[DFT (LDA)] LaYO₃ in C2/m, (001)-oriented surface, film thickness 22.9 Å: specific surface energy = 0.93 J/m²
[DFT-PBE] ZnGeO₃ in C2/m: ΔH_f = -1.49 eV/atom
[DFT-PBE] TiIrO₄ in Cmmm, (010)-oriented surface, film thickness 13.1 Å: work function = 5.89 eV
[DFT-PBE] In8PN3As4 in R3m: DOS near E_F (about ±0.4 eV) = 0.168 states/eV per atom
[revPBE] Sr2AlGaSi2H2 in Pm (remark: doubtful: it includes the strain energy of another functional's geometry): mixing energy relative to SrAlSiH and SrGaSiH in the P3m1 structure = 0.917 meV/atom
[HSE06@PBE] ordered InTe₀.₅S₀.₅, two-dimensional (2D) nanosheet: calculated band gap = 2.29 eV
[PBE0@PBE] BiSbSTe₂ in C2/m, two-dimensional (2D) nanosheet, 1 layer thick: ionization energy = 5.64 eV
[DFT-PBE] ordered Hf₀.₅Zr₀.₅C in R-3m, (10-10)-oriented surface, film thickness 3.8 Å: electron affinity = 3.21 eV
[DFT-PBE] rock-salt LaP in Fm-3m, (001)-oriented surface, film thickness 12.0 Å (remark: doubtful: it includes the strain energy of another functional's geometry): specific surface energy = 0.59 J/m²
[DFT-PBE] InSc₂GaAl₂N₆ in Cm: ΔH_f = -1.00 eV/atom
[r2SCAN+D3(BJ)-ATM] RbO3Br in R3m, (11-20) surface, 12.3 Å film: specific surface energy = 0.29 J/m²
[DFT-PBE] BiNbO₄ in P2/c, (010)-oriented surface, film thickness 11.5 Å: electron affinity = 4.44 eV
[DFT-PBE] In₈P₃NAs₄ in R3m (remark: doubtful: it includes the strain energy of another functional's geometry): ΔH_f = -0.13 eV/atom
[r2SCAN+rVV10] TiNiSi₂ in Pmn2₁, (100)-oriented surface, film thickness 7.6 Å: DOS near E_F (about ±0.2 eV) = 0.423 states/eV per atom
[DFT-PBE] TaWMo₂ in P2/m, Zr atom occupying a Ta lattice site (Zr_Ta), 25% Zr doping: DOS near E_F (about ±0.4 eV) = 0.515 states/eV per atom
[SevenNet-0 (machine-learned potential)] SnPb3S4 in Pm-3m: K_0 = 50 GPa
[DFT-PBEsol] Sn₂PbGeSi₈ in Cm: average distance from Sn to its 4 nearest neighbors = 2.563 Å, average distance from Pb to its 4 nearest neighbors = 2.618 Å
[vdW-DF-cx] CdI2-type CoO₂, two-dimensional (2D) nanosheet, 2 monolayers: magnetization M = 0.24 μB/atom
[revPBE] NiSi₂ in Fm-3m, (110)-oriented surface, film thickness 9.6 Å: work function = 4.59 eV [measured: NiSi2 (Fm-3m): work function 5.03 eV]
[PBE+D3(BJ)] tetradymite-type Bi₂Se₂Te: ΔH_f = -0.32 eV/atom [measured: formation enthalpy -128 kJ/mol]
[rev-vdW-DF2] ordered PdTe₀.₅Se₁.₅ in P2₁, two-dimensional (2D) nanosheet, 1 layer thick: ΔH_f = -0.07 eV/atom
[SCAN] LiOH, two-dimensional (2D) nanosheet: electron affinity = 0.76 eV
[DFT (LDA)] ordered In₀.₅Al₀.₅P in P3m1, Mg atom occupying an Al lattice site (Mg_Al) (site 1 of 2), 1 of 8 replaced: calculated max. energy gap near E_F = 1.087 eV, calculated electronic gap between occupied and empty levels = 0.000 eV [measured: In0.5Al0.5P (alloy, F-43m): smallest direct gap 2.61 eV (film, 6e+17 carriers per cm³, p-type cladding layer in laser structure, photoreflectance)]
[DFT-PBE] CuHf₂Sb₃ in P-4m2, neutral vacant Sb site (Va_Sb) (8-fold site), periodic cell with 24 atoms: DOS near E_F (about ±0.4 eV) = 0.582 states/eV per atom